[DD-r²SCAN] sapphire (Al₂O₃), Mg–Si complex (MgAl–SiAl), ground-state structure at each charge state q (remark: not checked against measurements): defect relaxation volume in charge state +1 at EF = E_VBM = 2.7 Å³, V_rel (q = +1, EF = CBM) = 10.7 Å³
[r2SCAN] diamond cubic Si (space group Fd-3m), Bi on Si's site next to interstitial C, in its lowest form at each charge: defect relaxation volume in charge state +1 at EF = E_VBM = 24.8 Å³, V_rel (q = +1, EF = CBM) = 22.0 Å³, biaxial strain coefficient of the defect formation energy ((001) plane, tensile positive), lowest value over all orientations, charge state +1, Fermi energy at the valence-band edge = -274 meV/%, max. slope of formation energy vs. (001) biaxial tensile strain across orientational variants of the defect, q = +1, EF = VBM = -21 meV/%, strain derivative of the defect formation energy for uniaxial stress along [110] (tensile strain positive), charge state +1, EF at the VBM, minimum over defect orientations = -151 meV/%, upper limit over orientations of the formation energy vs. tensile strain slope, uniaxial stress along [110], charge +1, Fermi energy at the valence band edge = 30 meV/%
[DD-r²SCAN] MgO (space group Fm3̄m, #225), Ga–vacancy complex (GaMg–VO), ground-state structure at each charge state q (remark: not checked against measurements): defect relaxation volume in charge state +1 at EF = E_VBM = 0.8 Å³, V_rel (q = +1, EF = CBM) = 11.2 Å³, biaxial strain coefficient of the defect formation energy ((001) plane, tensile positive), lowest value over all orientations, charge state +1, Fermi energy at the valence-band edge = -50 meV/%, max. slope of formation energy vs. (001) biaxial tensile strain across orientational variants of the defect, q = +1, EF = VBM = 5 meV/%, strain derivative of the defect formation energy for uniaxial stress along [110] (tensile strain positive), charge state +1, EF at the VBM, minimum over defect orientations = -24 meV/%, upper limit over orientations of the formation energy vs. tensile strain slope, uniaxial stress along [110], charge +1, Fermi energy at the valence band edge = 2 meV/%
[HSE06] wurtzite AlN (space group P6₃mc, #186), C–Hf complex (CN–HfAl), ground-state structure at each charge state q (remark: not checked against measurements): defect relaxation volume in charge state +1 at EF = E_VBM = 10.8 Å³, V_rel (q = +1, EF = CBM) = 17.8 Å³, slope of defect formation energy vs. (001) biaxial tensile strain, charge state +1, Fermi level at VBM = -231 meV/%, dE^f/dε under [100] uniaxial tension, charge state +1, EF = EV = -82 meV/%
[HSE06] 4H-SiC (space group P63mc), vanadium (V, which isn't a vacancy) on Si's site next to interstitial F, in its lowest form at each charge (remark: not checked against measurements): defect relaxation volume in charge state -2 at EF = E_VBM = 14.6 Å³, V_rel (q = -2, EF = CBM) = 13.9 Å³, slope of defect formation energy vs. (001) biaxial tensile strain, charge state -2, Fermi level at VBM = -312 meV/%, strain derivative of the defect formation energy for uniaxial stress along [100] (tensile strain positive), charge state -2, EF at the VBM, minimum over defect orientations = -129 meV/%, upper limit over orientations of the formation energy vs. tensile strain slope, uniaxial stress along [100], charge -2, Fermi energy at the valence band edge = -112 meV/%
[r2SCAN] cubic Y2O3 (space group Ia-3), Zr on Y's site next to interstitial O, in its lowest form at each charge (remark: not checked against measurements): defect relaxation volume in charge state -2 at EF = E_VBM = 4.6 Å³, V_rel (q = -2, EF = CBM) = -4.1 Å³
[RPBE] Co (space group Fm3̄m, #225), Ar diffusing interstitially, ferromagnetic, bottleneck saddle for long-range 3D diffusion, Ar surrounded by 6 Co, Co relaxed away from perfect-lattice positions (remark: rough, from a coarse k-mesh): trace of the relaxation volume tensor = 27.4 Å³
[r2SCAN] zinc-blende CdTe (space group F-43m), As on Te's site next to a vacancy of Te, in its lowest form at each charge (remark: not checked against measurements): defect relaxation volume in charge state +1 at EF = E_VBM = 16.3 Å³, V_rel (q = +1, EF = CBM) = 29.1 Å³, biaxial strain coefficient of the defect formation energy ((001) plane, tensile positive), lowest value over all orientations, charge state +1, Fermi energy at the valence-band edge = -28 meV/%, max. slope of formation energy vs. (001) biaxial tensile strain across orientational variants of the defect, q = +1, EF = VBM = -26 meV/%, strain derivative of the defect formation energy for uniaxial stress along [110] (tensile strain positive), charge state +1, EF at the VBM, minimum over defect orientations = -15 meV/%, upper limit over orientations of the formation energy vs. tensile strain slope, uniaxial stress along [110], charge +1, Fermi energy at the valence band edge = -13 meV/%
[DD-r²SCAN] alpha-quartz SiO₂ (space group P3₂21, #154), N–Li complex (N_O–Liᵢ), ground-state structure at each charge state q (remark: not checked against measurements): defect relaxation volume in charge state +1 at EF = E_VBM = 7.8 Å³, V_rel (q = +1, EF = CBM) = 28.4 Å³
[DD-r²SCAN] sinoite (Si₂N₂O), B–P complex (BSi–PSi), ground-state structure at each charge state q (remark: the pair may not be bound; not checked against measurements): defect relaxation volume in charge state -2 at EF = E_VBM = 0.7 Å³, V_rel (q = -2, EF = CBM) = -19.6 Å³, slope of defect formation energy vs. (001) biaxial tensile strain, charge state -2, Fermi level at VBM = -56 meV/%, dE^f/dε under [100] uniaxial tension, charge state -2, EF = EV = -4 meV/%
[r2SCAN] bixbyite In₂O₃, Ga–O complex (Ga_In–Oᵢ), ground-state structure at each charge state q (remark: not checked against measurements): relaxation volume ΔV_rel of the 0 charge state = -0.6 Å³, lower bound over defect orientations of the formation energy change per unit tensile biaxial strain in the (001) plane, defect charge 0 = -15 meV/%, largest (most positive or least negative) strain derivative of the formation energy among defect orientations, (001) biaxial tension, q = 0 = 36 meV/%, lowest slope of formation energy vs. tensile strain among defect orientations, uniaxial stress along [110], charge 0 = -40 meV/%, strain derivative of the defect formation energy for uniaxial stress along [110] (tensile strain positive), charge state 0, maximum over defect orientations = 30 meV/%
[r2SCAN] CoSi₂ (space group Fm3̄m, #225), F in an interstitial position (Fᵢ), alternative low-energy F site with 2 Si neighbours, off-lattice Co relaxation, 1.07 Å from the closest ideal Co position (remark: rough, from a coarse k-mesh): trace of the relaxation volume tensor = 9.1 Å³
[DD-r²SCAN] gallium arsenide (GaAs), Tc-on-Ga substitution, lowest formation energy configuration for each q: defect relaxation volume in charge state +1 at EF = E_VBM = 1.0 Å³, V_rel (q = +1, EF = CBM) = 19.2 Å³, slope of defect formation energy vs. (001) biaxial tensile strain, charge state +1, Fermi level at VBM = -5 meV/%, dE^f/dε under [110] uniaxial tension, charge state +1, EF = EV = -3 meV/%
[PBEsol] α-quartz GeO₂, La in an interstitial position (Laᵢ), in the energetically most favorable arrangement on its migration route (remark: a rival form or path lies close; depends on the cell's size; not checked against measurements): defect relaxation volume in charge state +3 at EF = E_VBM = 24.3 Å³, V_rel (q = +3, EF = CBM) = 39.2 Å³
[r2SCAN] TiSi₂ (space group Cmcm, #63), He diffusing interstitially, highest saddle point on the [001] migration path, He adjacent to 2 Ti and 4 Si (remark: rough, from a coarse k-mesh): trace of the relaxation volume tensor = 9.9 Å³
[HSE06] rutile SnO₂, Pd incorporated on the Sn sublattice (PdSn), ground-state structure at each charge state q (remark: not checked against measurements): relaxation volume ΔV_rel of the 0 charge state = -4.8 Å³, biaxial strain coefficient of the formation energy, (001) plane, tensile strain positive, charge state q = 0 = 78 meV/%, formation energy change per unit tensile strain under [100] uniaxial stress, defect charge 0 = 16 meV/%